First-principles data

We ran ωB97M-V//ωB97X-D3(BJ) on the formation of CuCl⁺, CuCl and 2 outgoing electrons by electron impact on gas-phase [CuCl]2 (remark: not checked against measurements) and found that its thermochemical threshold at 0 K is 12.22 eV.
We ran PBE0-D3(BJ)//ωB97X-D3(BJ) on the gas-phase DEA reaction GaHI2 + e⁻ → GaHI⁻ + I (remark: not checked against measurements) and found that its thermochemical threshold at 0 K is 0.93 eV.
When the formation of the FeCl2⁺/Cl⁻ ion pair in electron collisions with free FeCl3 molecules is calculated with ωB97M-V//ωB97X-D3(BJ) (remark: not checked against measurements), the thermochemical threshold at 0 K is 8.93 eV.
When the gas-phase electron-impact dissociative ionization e + HfCl2(NH2)2 → HfCl(NH2)2⁺ + Cl + 2e is calculated with CCSD(T)//ωB97X-D3(BJ) (remark: not checked against measurements), the thermochemical threshold at 0 K is 11.82 eV.
When the gas-phase dissociative electron attachment e⁻ + ZnMe(OMe) → Zn(OMe)⁻ + CH3 is calculated with CCSD(T)//ωB97X-D3(BJ) (remark: not checked against measurements), the thermochemical threshold at 0 K is 1.61 eV.
We ran B2GP-PLYP-D3(BJ)//ωB97X-D3(BJ) on the gas-phase dissociative electron attachment e⁻ + Rh(MeCp)(CO) → Rh(CO) + MeCp⁻ (remark: not checked against measurements; a ground state's spin is unsure) and found that its thermochemical threshold at 0 K is 1.57 eV.
We ran CCSD(T)//ωB97X-D3(BJ) on the gas-phase DEA reaction MoO2HCl + e⁻ → MoO2H⁻ + Cl (remark: not checked against measurements; some of this molecule's thresholds have a large triples correction) and found that its thermochemical threshold at 0 K is 2.30 eV.
We ran CCSD(T)//ωB97X-D3(BJ) on the gas-phase dissociative electron attachment e⁻ + Zr(SiH3)Cl3 → Zr(SiH3)Cl2⁻ + Cl (remark: not checked against measurements) and found that its thermochemical threshold at 0 K is 3.37 eV.
When the gas-phase dissociative electron attachment e⁻ + RuCpEt → RuCp + C2H5⁻ is calculated with r²SCAN-D4//ωB97X-D3(BJ) (remark: not checked against measurements), the thermochemical threshold at 0 K is 3.52 eV.
When HfBr(g) + e⁻ → Hf(g) + Br⁻(g) is calculated with CCSD(T)//ωB97X-D3(BJ) (remark: not checked against measurements; an atom's spin-orbit lowering may be too small), the thermochemical threshold at 0 K is 1.12 eV.
When the gas-phase dissociative ionization e⁻ + Al(iPr)Cl2 → AlCl2⁺ + iPr + 2 e⁻ is calculated with B2GP-PLYP-D3(BJ)//ωB97X-D3(BJ) (remark: not checked against measurements), the thermochemical threshold at 0 K is 10.88 eV.
We ran ωB97M-V//ωB97X-D3(BJ) on the formation of the NbF4(NH3)⁺/F⁻ ion pair in electron collisions with free NbF5(NH3) molecules (remark: not checked against measurements) and found that its thermochemical threshold at 0 K is 9.27 eV.
When the formation of the SiH3SiH⁺/H⁻ ion pair in electron collisions with free Si2H5 molecules is calculated with B2GP-PLYP-D3(BJ)//ωB97X-D3(BJ) (remark: not checked against measurements), the thermochemical threshold at 0 K is 10.65 eV.
When the gas-phase dissociative ionization e⁻ + LuOCl → LuO⁺ + Cl + 2 e⁻ is calculated with B2GP-PLYP-D3(BJ)//ωB97X-D3(BJ) (remark: not checked against measurements), the thermochemical threshold at 0 K is 11.17 eV.
We ran CCSD(T)//ωB97X-D3(BJ) on the gas-phase dissociative ionization e⁻ + In(OH2) → In + H2O⁺ + 2 e⁻ (remark: not checked against measurements) and found that its thermochemical threshold at 0 K is 12.65 eV.
When the gas-phase dissociative ionization e⁻ + Ru(allyl)I → Ru(allyl) + I⁺ + 2 e⁻ is calculated with B2GP-PLYP-D3(BJ)//ωB97X-D3(BJ) (remark: not checked against measurements; includes a large, rough spin-orbit shift), the thermochemical threshold at 0 K is 13.28 eV.
We ran CCSD(T)//ωB97X-D3(BJ) on ReI(g) + e⁻ → Re(g) + I⁻(g) (remark: not checked against measurements; a ground state's spin is unsure) and found that its thermochemical threshold at 0 K is -1.05 eV.
When the EI fragmentation pathway YF + e⁻ → Y⁺ + F + 2e⁻ (gas phase) is calculated with B2GP-PLYP-D3(BJ)//ωB97X-D3(BJ) (remark: not checked against measurements; a ground state's spin is unsure), the thermochemical threshold at 0 K is 13.05 eV.
We ran ωB97M-V//ωB97X-D3(BJ) on the gas-phase dissociative ionization e⁻ + Nb(vinyl)F4 → Nb(vinyl)F3⁺ (rearranged) + F + 2 e⁻ (remark: not checked against measurements) and found that its thermochemical threshold at 0 K is 12.72 eV.
When the gas-phase dissociative ionization e⁻ + SiMe(OH) → SiMe⁺ + OH + 2 e⁻ is calculated with ωB97M-V//ωB97X-D3(BJ) (remark: not checked against measurements), the thermochemical threshold at 0 K is 12.08 eV.
We ran PBE0-D3(BJ)//ωB97X-D3(BJ) on the formation of the WCl4⁺/H⁻ ion pair in electron collisions with free WHCl4 molecules (remark: not checked against measurements) and found that its thermochemical threshold at 0 K is 9.34 eV.
We ran B2GP-PLYP-D3(BJ)//ωB97X-D3(BJ) on the gas-phase ion-pair formation e⁻ + ZrCl4(NHMe2) → ZrCl3(NHMe2)⁺ + Cl⁻ + e⁻ (remark: not checked against measurements) and found that its thermochemical threshold at 0 K is 7.13 eV.
We ran B2GP-PLYP-D3(BJ)//ωB97X-D3(BJ) on the gas-phase dissociative ionization e⁻ + ZrCp(OH)2 → Zr(OH)2 + Cp⁺ + 2 e⁻ (remark: not checked against measurements; a ground state's spin is unsure) and found that its thermochemical threshold at 0 K is 12.94 eV.
When the gas-phase DEA pathway of GeH2(NH3) with GeH2⁻ as the ionic fragment and NH3 as the neutral fragment is calculated with PBE0-D3(BJ)//ωB97X-D3(BJ) (remark: not checked against measurements), the thermochemical threshold at 0 K is -0.18 eV.
When the gas-phase dissociative electron attachment e⁻ + S2 → S⁻ + S (parent molecule: disulfur) is calculated with ωB97M-V//ωB97X-D3(BJ) (remark: not checked against measurements), the thermochemical threshold at 0 K is 2.36 eV.
We ran ωB97M-V//ωB97X-D3(BJ) on the gas-phase ion-pair formation e⁻ + CF3C≡CF → CF3⁺ + C2F⁻ + e⁻ (parent molecule: tetrafluoropropyne) (remark: not checked against measurements) and found that its thermochemical threshold at 0 K is 11.14 eV.
We ran ωB97M-V//ωB97X-D3(BJ) on the gas-phase dissociative electron attachment e⁻ + MoCp2F2 → MoCpF2⁻ + Cp (remark: not checked against measurements) and found that its thermochemical threshold at 0 K is 1.16 eV.
We ran CCSD(T)//ωB97X-D3(BJ) on the gas-phase dissociative electron attachment e⁻ + Si(OH)3(OEt) → Si(OH)2(OEt) + OH⁻ (remark: not checked against measurements) and found that its thermochemical threshold at 0 K is 4.15 eV.
We ran ωB97M-V//ωB97X-D3(BJ) on the gas-phase dissociative ionization e⁻ + AlMeBr2 → AlBr2⁺ + CH3 + 2 e⁻ (remark: not checked against measurements) and found that its thermochemical threshold at 0 K is 11.07 eV.
When the gas-phase dissociative ionization e⁻ + Al(MeCp) → Al⁺ + MeCp + 2 e⁻ is calculated with ωB97M-V//ωB97X-D3(BJ) (remark: not checked against measurements), the thermochemical threshold at 0 K is 9.66 eV.
We ran PBE0-D3(BJ)//ωB97X-D3(BJ) on the gas-phase dissociative ionization e⁻ + PMe2(iPr) → PMe2⁺ + iPr + 2 e⁻ (remark: not checked against measurements) and found that its thermochemical threshold at 0 K is 10.72 eV.
We ran PBE0-D3(BJ)//ωB97X-D3(BJ) on the gas-phase ion-pair formation e⁻ + Rh(hfac)(C2H4) → Rh(C2H4)⁺ + hfac⁻ + e⁻ (hfac: hexafluoroacetylacetonato) (remark: not checked against measurements) and found that its thermochemical threshold at 0 K is 6.82 eV.